Computed values

ZnCdMgO3 (100) [Imm2, #44], d_slab = 6.7 Å
functional: PBEsol
E_surf: 1.1 J m-2

TlCsClI (110) [P4mm, #99], d_slab = 14.1 Å
functional: PBE
E_surf: 0.1 J m-2

SrAs2O6 [P-31m], (11-20) surface, 7.4 Å film
functional: PBEsol
E_surf: 1.0 J m-2

ordered In0.5Al0.5N (11-20) [P3m1, #156], d_slab = 5.0 Å
functional: PBEsol
E_surf: 1.7 J m-2

TiGeSi (001) [C2/c, #15], d_slab = 8.7 Å
functional: PBE
E_surf: 1.7 J m-2

ordered CoGe0.5Si0.5 (001) [P21, #4], d_slab = 9.0 Å
functional: PBE
remark: doubtful: it includes the strain energy of another functional's geometry
E_surf: 1.8 J m-2

L12 PdCu3 [Pm-3m], (111) surface, 4.3 Å film
functional: PBE
E_surf: 1.4 J m-2

MgZnO2 [P4/mmm], (110) surface, 6.3 Å film
functional: LDA
E_surf: 1.0 J m-2

pyrite-type palladium diselenide (100), d_slab = 12.4 Å
functional: PW91
remark: doubtful: it includes the strain energy of another functional's geometry
E_surf: 0.2 J m-2

D022 vanadium trialuminide (100), d_slab = 9.4 Å
functional: PET-OMat-S (machine-learned potential)
E_surf: 1.8 J m-2

FeCo (110) [Pm-3m, #221], d_slab = 7.8 Å
functional: MEAM (force field)
E_surf: 2.5 J m-2

L12 CuAu3 (111), d_slab = 4.6 Å
functional: r²SCAN
E_surf: 0.9 J m-2

Rh3Hf (111) [Pm-3m, #221], d_slab = 6.7 Å
functional: r²SCAN
E_surf: 2.4 J m-2

niobium subcarbide (Nb2C) [P-3m1, #164], (11-20) surface plane, d_slab = 7.8 Å
functional: PW91
remark: doubtful: it includes the strain energy of another functional's geometry
E_surf: 2.9 J m-2

WCr2P3 [P-6m2], (11-20) surface, 7.8 Å film
functional: PBE
remark: doubtful: it includes the strain energy of another functional's geometry
E_surf: 2.5 J m-2

ZnHg2Mg2Te5 (010) [Cm, #8], d_slab = 4.5 Å
functional: r²SCAN
remark: doubtful: it includes the strain energy of another functional's geometry
E_surf: 0.2 J m-2

CoReP (001) [Pnma, #62], d_slab = 10.1 Å
functional: MACE-MPA-0 (machine-learned potential)
E_surf: 2.2 J m-2

RuWTa2 (110) [P4/mmm, #123], d_slab = 4.5 Å
functional: WC
remark: doubtful: it includes the strain energy of another functional's geometry
E_surf: 3.1 J m-2

GaAlAsP [Cm], (010) surface, 17.7 Å film
functional: r²SCAN+D4
E_surf: 1.0 J m-2

ordered Si0.5Ge0.5O2 (100) [Cmmm, #65], d_slab = 6.1 Å
functional: revPBE
remark: doubtful: it includes the strain energy of another functional's geometry
E_surf: 0.7 J m-2

CrTa2Si6 (001) [C222, #21], d_slab = 19.4 Å
functional: r²SCAN+rVV10
remark: doubtful: it includes the strain energy of another functional's geometry
E_surf: 2.6 J m-2

BiAlV (0001) [P3112, #151], d_slab = 7.2 Å
functional: vdW-DF-cx
E_surf: 1.0 J m-2

ZnZrHf (110) [I4mm, #107], d_slab = 4.5 Å
functional: PBEsol
E_surf: 1.8 J m-2

FeNi (10-10) [R-3m, #166], d_slab = 4.3 Å
functional: EAM (force field)
E_surf: 1.8 J m-2

LiC (010) [Immm, #71], d_slab = 12.1 Å
functional: PBEsol
E_surf: 0.9 J m-2

Mg2PdPt (010) [C2/m, #12], d_slab = 9.0 Å
functional: PET-MAD-S 1.6 (machine-learned potential)
E_surf: 1.3 J m-2

β-trisilicon tetranitride (0001), d_slab = 4.4 Å
functional: PBE
remark: doubtful: it includes the strain energy of another functional's geometry
E_surf: 2.8 J m-2
observed: Si3N4 (phase not stated): mean surface energy 1.8 J/m² (powder, clean, not oxidised)

α-elemental bismuth (11-20), d_slab = 13.7 Å
functional: PET-MAD-S 1.6 (machine-learned potential)
E_surf: 0.4 J m-2
observed: Bi (phase not stated): mean surface energy 0.55 J/m² (523 K, approximate value)

AgCo (11-20) [P-6m2, #187], d_slab = 9.2 Å
functional: EAM (force field)
E_surf: 1.2 J m-2

PtTiSi2 (010) [P21/m, #11], d_slab = 3.7 Å
functional: PET-OMAD-S (machine-learned potential)
E_surf: 1.8 J m-2

L12 PtFe3 (111), d_slab = 6.5 Å
functional: EAM (force field)
E_surf: 2.1 J m-2

ordered CdS0.5Se0.5 (100) [P4/nmm, #129], d_slab = 10.0 Å
functional: PET-OMat-S (machine-learned potential)
E_surf: 0.5 J m-2